When F at a regular Si–Si bond near the interface of SiO2 on relaxed (unstrained) Si0.5Ge0.5(001) (z = 0.7 Å into Si0.5Ge0.5, with z = 0 at interface 2) is calculated with HSE06 (remark: one site in one model; the passivant doesn't stay bonded at the defect), the net spin moment (charge state -1) is 0.00 μB, the length of the F atom's shortest bond, to Si (charge state -1) is 1.696 Å and the intrinsic atomic orbital (IAO) charge of the F atom (charge state -1) is -0.60 e.
When a single H atom on free-standing monolayer 1H-WS2 with two S vacancies, one per face, as close together as possible (at its landing site) is calculated with HSE06-D3(BJ) on r2SCAN+rVV10 geometries, the net spin moment is 1 μB and the calculated gap between the filled and empty levels at Γ (in a periodic sheet of 79 atoms) is 0.95 eV.
When N_i near the SiO2/Si3N4 interface (1.7 Å from interface 1 in a-SiO2, bonded to 3 Si for q = +1 and to 2 Si for q = -3) is calculated with HSE06 (remark: one site in one model; its depth differs with its charge), the net spin moment (charge state -1) is 0.00 μB, the length of the N atom's shortest bond, to O (charge state -1) is 1.477 Å and the intrinsic atomic orbital (IAO) charge of the N atom (charge state -1) is -0.70 e.
We ran HSE06 on H interstitial close to the Si(111)/SiO2 interface (bonded to 2 Si (charge +1) or 1 Si (charge -1), 0.8 Å into Si from interface 1) (remark: one site in one model; its depth differs with its charge) and found that its net spin moment (charge state -1) is 0.00 μB, its length of the H atom's shortest bond, to Si (charge state -1) is 1.683 Å and its intrinsic atomic orbital (IAO) charge of the H atom (charge state -1) is -0.24 e.
When interstitial O near the a-HfO2/a-InGaZnO4 interface (6.1 Å into the amorphous InGaZnO4 from interface 1, bonded to 1 In + 1 O + 1 Zn at charge 0, bonded to 3 Ga + 1 In at charge -2) is calculated with HSE06 (remark: one site in one model), the net spin moment (charge state 0) is 0.00 μB, the length of the O atom's shortest bond, to O (charge state 0) is 1.477 Å and the intrinsic atomic orbital (IAO) charge of the O atom (charge state 0) is -0.59 e.
When O_i near the HfO2/GaN(0001) interface (5.4 Å into the GaN from interface 2, the N face, (000-1), of GaN against HfO2, bonded to 4 Ga at charge +2, bonded to 2 Ga + 1 N at charge 0) is calculated with HSE06 (remark: one site in one model), the net spin moment (charge state 0) is 0.00 μB, the length of the O atom's shortest bond, to N (charge state 0) is 1.434 Å and the intrinsic atomic orbital (IAO) charge of the O atom (charge state 0) is -0.52 e.
When one Cl guest atom on free-standing monolayer h-BN containing a four-atom pore (one N site and its three neighbours) with 6 rim O substituents (saddle-point configuration for penetration) is calculated with rev-vdW-DF2 on r2SCAN+rVV10 geometries, the net spin moment is 1 μB.
We ran HSE06 on a missing As atom with added O near the Al2O3-on-As-terminated-GaAs(001) interface (0.7 Å deep in GaAs, interface 1, top As-terminated GaAs(001)/Al2O3 interface) (remark: one site in one model) and found that its net spin moment (charge state +1) is 0.00 μB, its length of the O atom's shortest bond, to Al (charge state +1) is 1.703 Å and its intrinsic atomic orbital (IAO) charge of the O atom (charge state +1) is -0.95 e.